Computed values

crystal	space group	functional	result
Ac2N2Se	No. 15	r2SCAN	4p orbital population per Se atom (occupied states) 4.5; centroid of the occupied Se 4p PDOS (E_VBM = 0) -3.19 eV
K3In3SnBr8	R-3m	r²SCAN+rVV10 shifted to the HSE06 gap	direct absorption onset at α = 1 μm⁻¹ 3.57 eV; computed absorption onset relative to the band gap 0.30 eV; direct absorption onset at α = 10 μm⁻¹ 4.03 eV; α at 589 nm (direct transitions only) 0.00 per μm; η_max of an ideal 0.5 μm thick solar cell (direct transitions only) 0.9 %
scheelite YbPO4	-	r2SCAN	site-projected magnetic moment of Yb 0.95 μ_B
Co-Pt compound CoPt5	No. 123	r2SCAN	worst-axis ρ_0λ 10.2 ×10⁻¹⁶ Ω m²; degree of spin polarization of the current 14 %
P4N4Br8	No. 86	r²SCAN with spin–orbit coupling	r2SCAN E_g w/ SOC 3.48 eV
Cs3RuF6	C2/m	r²SCAN shifted to the HSE06 gap	long-wavelength refractive index 1.55; optical permittivity ε_opt 2.39; index of refraction at 589 nm 1.56; long-wavelength birefringence 0.006; optical birefringence at 589 nm 0.007; reciprocal dispersive power 48
BSeF	No. 6	r²SCAN+rVV10 shifted to the HSE06 gap	n(589 nm, E ⊥ ab) 1.96; index of refraction for a-polarized light (589 nm) 2.13; refractive index n along [010] at λ = 589 nm 2.38
Y-Pt-Au-Al compound Y2PtAu3Al4	No. 115	r2SCAN	first-neighbor distance r(Au–Al) 2.47 Å; first-neighbor distance r(Pt–Al) 2.52 Å; first-neighbor distance r(Y–Au) 3.27 Å
Pt2Ag2Au5	P-1	r2SCAN	σ_abs/V for a small spherical nanoparticle in water at λ = 400–700 nm 22 μm²/μm³; σ_abs/V for a small spherical nanoparticle in water at λ = 700–1350 nm 4.6 μm²/μm³
C11H13N3O9Zn	No. 2	r²SCAN+rVV10	C24 -6.3 GPa; C25 -4.3 GPa; C26 -19.2 GPa; C34 -13.8 GPa; C35 -9.7 GPa; C36 -1.9 GPa
C16H15BrN2S2	No. 2	r²SCAN+rVV10	computed minimum direct band gap 2.95 eV
C9H13Cl3N2O	P-1	r²SCAN with spin–orbit coupling	r2SCAN E_g w/ SOC 3.40 eV
BeZnGe2As4	No. 82	r2SCAN	energy separation between the two highest valence bands 0.00 eV
scandium chromium oxide Sc2Cr2O7	No. 12	r²SCAN+U	mean Bader basin volume V_Bader of Sc 8.8 Å^3; mean Bader basin volume V_Bader of Cr 7.6 Å^3; mean Bader basin volume V_Bader of O 15.0 Å^3
AlV2Te4	Fd-3m	r²SCAN+rVV10	DOS(E_F) 0.29 per eV per atom
magnesium manganese ruthenium carbide MgMnRu2C	No. 123	r2SCAN	3d orbital population per Mn atom (occupied states) 5.5; occupied Mn 3d band center relative to the Fermi level -2.78 eV; 4d orbital population per Ru atom (occupied states) 7.3; occupied Ru 4d band center relative to the Fermi level -2.28 eV; 2p orbital population per C atom (occupied states) 3.3; occupied C 2p band center relative to the Fermi level -5.23 eV